[r2SCAN] CoAsS [No. 31], O-for-S substitution, 1 out of 8: substitution energy = -0.04 eV
[PET-OMat-S (machine-learned potential)] CuPS3 [No. 136], Si-for-P substitution, 1 out of 8: substitution energy = -1.12 eV